Within r²SCAN, ZrN (zirconium nitride) (Fm-3m) (tensile loading in the [100] direction, uniaxial stress state) (remark: past the first instability in r2SCAN) is found to have a shortest interatomic distance d(Zr–N) at the highest stress for pairs that were neighbours before straining of 2.25 Å and a max. Zr-N interatomic distance at max. stress (zero-strain neighbor list) of 2.58 Å.
A C atom (in C6H19AlN3; bonded to 3 H and N; C-N 1.48 Å; one of 2 alike) of reacted Al(NMe2)3 (turned into C6H19AlN3 (with H from the slab, on O)) on hydroxylated α-cristobalite SiO2(101) (single silanols, 4.9 OH/nm²) (at a coverage of 0.61/nm²) was studied in PBEsol ΔSCF on r2SCAN+rVV10 geometries (remark: not checked against measurements; other products may be lower), where its C 1s ΔBE vs. C bonded to 3 H and N in the gas-phase TDMAA monomer equals 0.72 eV.
Within r2SCAN-D4/SMD//B3LYP-D4, the aqueous cleavage of the Si-H bond of Si(SiH3)2(OH)-H (a cluster model of silicon) by HF2⁻ (3 further explicit waters, etchant at 1 mol/L, associative path) (remark: this method missed its lab check) is found to have a ΔG of the reactant complex vs. separated reactants (25 °C) of 11.5 kJ mol⁻¹, a free energy of the Si–F bond-forming transition state TS1 relative to the isolated reactants at 25 °C of 47.4 kJ mol⁻¹, a ΔG(separated reactants → intermediate adduct) at 25 °C of 35.2 kJ mol⁻¹, a ΔG(separated reactants → TS2) for Si–H bond cleavage with transfer of H at 25 °C of 38.5 kJ mol⁻¹ and a G_rel of the product complex (25 °C, reference: infinitely separated reactants) of -64.8 kJ mol⁻¹.
Within BEEF-vdW on rescaled rev-vdW-DF2 geometries, a single Mg dopant replacing a host atom 2.2 Å under the Nb(110) surface (remark: the same calculation in rev-vdW-DF2 missed its lab check on pure metals) is found to have a substitution energy of Mg for Nb relative to bulk Mg and bulk Nb of 1.08 eV and an impurity segregation energy, E(this site) − E(same site type 4.6 Å deep) of 0.28 eV.
Within r²SCAN, manganese-doped ZrO2 in the polar Pca2_1 phase, Mn on 6.25% of cation sites with compensating V_O on 3.12% of O sites (fully relaxed, one Zr30Mn2O62 special quasirandom structure (SQS), single-domain, x_1 along the long axis and x_3 along P, with P referenced to fluorite) (remark: not checked against measurements) is found to have a piezoelectric coefficient e33 of -1.11 C/m2, a piezoelectric coefficient e31 of -1.56 C/m2, a piezoelectric coefficient e32 of -1.72 C/m2, a piezoelectric coefficient e15 of -0.23 C/m2 and a piezoelectric coefficient e24 of 0.61 C/m2.
A free-standing 0.5 nm thick (100) film of Ta (Im-3m) (3 ML, T = 300 K, I ∥ [001]) was studied in r²SCAN (remark: not checked against measurements), where its ballistic Landauer conductance per unit width at μ − E_F = -0.2 eV equals 8.26 G₀/nm, its ballistic Landauer conductance per unit width at μ − E_F = -0.1 eV equals 7.84 G₀/nm, its ballistic Landauer conductance per unit width at μ − E_F = +0.1 eV equals 5.99 G₀/nm and its ballistic Landauer conductance per unit width at μ − E_F = +0.2 eV equals 4.37 G₀/nm.
Substitutional sodium on the yttrium site in Y3Al5O12 garnet (optimal growth conditions for doping, Na at -2.44 eV and Y at -8.43 eV on a chemical-potential scale where the pure elements are 0) was studied in r2SCAN with HSE06 band edges + a polaron self-interaction correction (remark: not checked against measurements), where its formation energy at the VBM for charge state -1 equals 4.79 eV.
Within LDA, antipolar orthorhombic Hf0.5Zr0.5O2 (space group Pbca) in which gadolinium and scandium substitute for 6.25% and 6.25% of the cations, respectively, and 3.12% of the oxygen sites are left empty to compensate (cell and ions relaxed to zero stress, single Hf14Zr14Gd2Sc2O62 SQS cell) (remark: not checked against measurements) is found to have a pseudocubic short-axis length of 5.012 Å, an intermediate-length cell edge in the pseudocubic setting of 5.049 Å and a longest cell edge in the pseudocubic setting of 5.178 Å.
the As + Sn system (two neutral atoms in free space) (vs. E_cm, classical scattering on the repulsive part of V(r), lowest state found) was studied in scalar-relativistic ωB97M-V (remark: not checked against measurements), where its momentum-transfer cross section at 100 eV equals 4.64 Å², its momentum-transfer cross section at 300 eV equals 2.98 Å², its momentum-transfer cross section at 1000 eV equals 1.68 Å² and its momentum-transfer cross section at 3000 eV equals 0.874 Å².
The reaction Zr-O + H2O → Zr-OH + H-O of one molecule with one Zr-O bond in amorphous Zr2Al2O7 (at one 2.06 Å bond picked as typical, with the attacked Zr bonded to 8 O, and the leaving O to 3 Zr at angles of 111° and 121° to the bond) was studied in r2SCAN+rVV10 (remark: barely checked against measurements; a learned potential made the glass; other bonds change too; probably about 0.2 eV too low, to judge by coupled cluster on molecules; the search is unsure in glasses with a metal; the highest of 2 saddles; the attacked bond doesn't fully break; a higher saddle may lie on the way), where its transition state energy E_TS (referenced to the free gas and pristine glass) equals 1.90 eV.
the Mn + Re system (two neutral atoms in free space) (different orbitals for different spins, lowest state found) was studied in scalar-relativistic PBE0 (remark: unlike r2SCAN's), where its N_α − N_β at R = 0.45 Å equals 4.
an isolated pair of neutral N and Rb atoms (lowest electronic state found, head-on collision, by centre-of-mass energy) was studied in scalar-relativistic MP2 (remark: not checked against measurements), where its minimum approach distance at an energy of 1000 eV equals 0.408 Å and its minimum approach distance at an energy of 3000 eV equals 0.2602 Å.
one Ti atom on a perfect, vacancy-free 1H-WSe2 ML sheet (freestanding) was studied in HSE06+rVV10 on r2SCAN+rVV10 geometries (remark: not checked against measurements; a trap on the path costs more to leave; the highest hop lies on one face, not in the crossing; assumes that the spin changes freely), where its penetration barrier through the sheet from the landing site equals 0.86 eV.
The reaction O-H* + MoF6 → O-MoF5* + HF at a full inhibitor layer of acetic acid (bound by AcOH + OH* → C2H3O2* + H2O; 5.4 per nm²) on non-crystalline Al2O3 with 7.2 surface OH groups per square nanometer (lateral cell area: 1.11 nm²) was studied in r2SCAN+rVV10 (remark: not checked against measurements; from a constrained structure, not a true saddle; one patch of a glass that a learned potential made; the constraint may raise the top; the reference layer relaxed to a lower form; the slab has a lower form; the true top may be higher), where its transition-state energy relative to the separated reactants equals 2.21 eV, its barrier height measured from the adsorbed state equals 2.90 eV and its change in transition-state energy on inhibition, inhibited minus uninhibited, most favourable site on each surface equals 3.46 eV.
Within r2SCAN with HSE06 band edges, Nb on Ta's site in Ta3N5 (Cmcm) (on the 8f site with 6 N neighbours at a mean 2.09 Å, with the pure elements as reservoirs) (remark: a lower state may be missing; not checked against measurements) is found to have a formation energy with the Fermi level at midgap of 0.53 eV and a stable charge state q at midgap E_F of 0.00 e.
Within B2GP-PLYP-D3(BJ)//ωB97X-D3(BJ), I⁺ fragment ion production via e⁻ + CFBr2I → CFBr2 + I⁺ + 2e⁻ in the gas phase (remark: this method's mean absolute error is over its lab check's limit) is found to have a reaction threshold energy from thermochemistry at 0 K of 12.12 eV.
antipolar orthorhombic (Pbca) ZrO2 with Sc on 6.25% of the cation sites and compensating vacancies on 1.56% of the O sites (clamped to the polar phase's (001) plane at 0% biaxial strain, in its own lowest orientation, one quasi-random Zr30Sc2O63 cell) was studied in r2SCAN+rVV10, where its average Bader charge per Sc atom equals 2.11 e, its average Bader charge per Zr atom equals 2.69 e and its average Bader charge per O atom equals -1.35 e.
An O vacancy (charge +2; 5.4 Å into the amorphous Al2O3 from the interface; nearest its centre are Al at 2.5 Å, O at 2.6 Å and O at 2.6 Å) in a stack of non-crystalline Al2O3 on the (-201) plane of beta-phase Ga2O3 was studied in PBEsol on HSE06 geometries (remark: atoms' shifts narrowly missed their lab check; one small model of the interface; the glass has partly ordered; includes a wider rearrangement of the stack; atoms move off their sites), where its defect-induced initial-state ΔE_B(Al 2p) for one atom at a distance of 2.5 Å from the defect center equals 0.44 eV, its defect-induced O 1s BE shift without final-state effects (one atom 2.6 Å from the defect center, lower signed value of the 2 site types there) equals 0.27 eV, its defect-induced chemical shift of the oxygen 1s binding energy (initial state, one atom, higher-valued of 2 environments at 2.6 Å from the defect centre) equals 0.50 eV, its defect-induced initial-state ΔE_B(O 1s) for one atom at a distance of 2.8 Å from the defect center equals 0.41 eV, its defect-induced initial-state ΔE_B(Al 2p) for one atom at a distance of 2.8 Å from the defect center equals 0.02 eV and its defect-induced initial-state ΔE_B(O 1s) for one atom at a distance of 2.9 Å from the defect center equals 0.21 eV.
A free-standing 1.01 nm diameter [100] nanowire of Pt (Fm-3m) (21 atoms per repeat) was studied in RPBE on rescaled PBEsol geometries (remark: this method missed its lab check on elements' work functions), where its work function equals 5.13 eV.
The etch step (*Si)3Si• + SF6(g) → (*Si)3SiF + SF5(g) (the dangling bond taking F from SF6) on Si(111), with one F on each top Si atom (1.15 nm² cell) was studied in RPBE//r2SCAN+rVV10 (remark: not checked against measurements), where its adsorption energy E_ads prior to reaction, with negative values for exothermic adsorption equals 0.13 eV, its ΔE_r from isolated reactants to desorbed products equals -1.64 eV, its reaction energy from the separated reactants to the adsorbed products, before desorption equals -1.59 eV and its product desorption energy equals -0.04 eV.
Mo at the Σ5 (310)[001] symmetric tilt grain boundary in fcc Cu (most stable site, one solute atom per 0.81 nm²) was studied in r²SCAN, where its nearest Cu neighbour distance from the Mo solute equals 2.65 Å, its Mo solute charge from Bader analysis equals 0.68 e, its m_Hirshfeld of the Mo solute equals 1.37 Bohr magnetons and its Voronoi cell volume of the Mo solute equals 14.6 Å^3.
Within RPBE + a Boltzmann size-effect model, L21 Ni2HfAl (monocrystalline, zero surface specularity, mean over crystallographic orientations) (remark: not checked against measurements; its bulk resistivity comes from a calculation that missed its lab check) is found to have a square-wire resistivity at 295 K and 5 nm linewidth of 56.7 μΩ·cm, a square-wire resistivity at 295 K and 10 nm linewidth of 46.0 μΩ·cm, a square-wire resistivity at 295 K and 20 nm linewidth of 40.9 μΩ·cm and a square-wire resistivity at 295 K and 50 nm linewidth of 38.0 μΩ·cm.
Sb replacing Si at the (114)[1-10] STGB in C11b MoSi2 (solute coverage of one atom per 0.81 nm²) was studied in r²SCAN (remark: not checked against measurements; the fracture surfaces are metastable; the host has moments that may be an artifact), where its Rice-Wang change in work of separation per solute atom, solute at its most stable site on either fracture surface (negative if embrittling) equals -2.26 eV, its W_sep(segregated) − W_sep(clean), solute at the lowest-energy site on either fracture surface equals -0.45 J/m² and its free-surface segregation energy ΔE_seg^FS in MoSi2, relative to the solute on a substitutional bulk site, for the most stable site on either fracture surface (negative = segregation favored) equals -3.23 eV.
Within LC-ωPBE-D3(BJ)/SMD//B3LYP-D4, the aqueous-phase reaction of the [BF3-F]⁻ anion with water to break the B-F bond (in neat water with 3 additional explicit waters, direct route without adduct formation) (remark: this method missed its lab check) is found to have a ΔG of the reactant complex vs. separated reactants (25 °C) of 24.8 kJ mol⁻¹, a ΔG‡ relative to separated reactants (B-O forming, B-F breaking, 25 °C) of 142.5 kJ mol⁻¹ and a G_rel of the product complex (25 °C, reference: infinitely separated reactants) of 41.2 kJ mol⁻¹.
Within r²SCAN, the Σ43 (335)[1-10] symmetric tilt grain boundary in rock-salt HfN (remark: not checked against measurements) is found to have a grain boundary energy per unit area of 1.84 J/m² and an excess volume per unit area of 0.76 Å.
the Sn_Rh substitutional defect 0.8 Å beneath the Si-terminated MnP-type RhSi(011) surface (axis convention b < a < c, Sn relaxes away from the substitutional site) was studied in r2SCAN+rVV10 on rescaled rev-vdW-DF2 geometries (remark: the same calculation in rev-vdW-DF2 missed its lab check on pure metals; reference state: a whole plane shifted sideways, so it may depend on the slab's size), where its impurity segregation energy, E(this site) − E(same site type 3.3 Å deep) equals -1.53 eV.
Within r²SCAN, Ge on Al's site next to Si on Al's site in wurtzite AlN (P63mc) (in its lowest form at each charge) (remark: not checked against measurements) is found to have a V_rel (q = 0) of 5.2 Å^3, a strain derivative of the formation energy in charge state 0 under tensile biaxial strain in the (001) plane of 45 meV/%, a strain derivative of the defect formation energy for uniaxial stress along [100] (tensile strain positive), charge state 0, minimum over defect orientations of 11 meV/% and a maximum ∂E_form/∂ε over orientations, uniaxial tension along [100] with lateral relaxation, charge state 0 of 27 meV/%.
Substitutional tellurium on the oxygen site in m-HfO2 (O sublattice position coordinated by 4 Hf atoms, mean separation 2.20 Å, total spin magnetization 0 μB (charge state +6), 1 μB (charge state +5)) was studied in r²SCAN (remark: it has rearranged away from the named sites; one charge is never the lowest (negative U); an unsure charge correction; this method missed its lab check), where its (6+/5+) charge transition level above the VBM equals 0.64 eV and its (6+/5+) charge transition level below the CBM equals 3.94 eV.
Within r²SCAN, an In atom (bonded to 5 O; 3.69 Å from the defect) at an O vacancy holding one H (charge +1; as H on metal; the missing O was bonded to 3 In and 1 Zn; nearest metals In at 2.0 Å, Zn at 2.5 Å, In at 2.6 Å, In at 2.8 Å and In at 3.0 Å) in amorphous InZnO_x (In/Zn = 5/1) (remark: such values missed their lab check, which had only other elements; a learned potential made the glass) is found to have a C_Q(¹¹⁵In) of 159 MHz and an electric-field-gradient (EFG) asymmetry η of 0.75.
Within r2SCAN+rVV10, α-PbO2-structured TiO2 with 1 Sr_Ti and 2 Ta_Ti substitutions in 8 formula units (lowest-energy configuration found, zero stress) (remark: this method missed its lab check; the α-PbO2-type cell is partly reconstructed; these methods wrongly put other TiO2 phases below rutile; the α-PbO2-type cell's phonons weren't tested) is found to have a ΔE_tot w.r.t. the rutile-type phase of -136.0 meV per formula unit.
Au_3 supported on single-layer h-BN (lowest-energy non-flat-lying structure) was studied in r2SCAN+rVV10, where its min. d(Au–Au), intracluster equals 2.52 Å, its shortest bond length to surface N equals 2.22 Å, its net Bader charge of the cluster equals -0.13 e, its net spin magnetization of the cluster by Hirshfeld partitioning equals 0.9 Bohr magnetons and its adhesion energy from a single-point free-cluster reference at the supported geometry (positive if bound) equals 1.28 eV.
Within PBEsol, C15 Al2Ca (remark: not checked against measurements) is found to have a ρ₀ × λ, isotropic constant electron mean free path of 11.4 ×10⁻¹⁶ Ω m².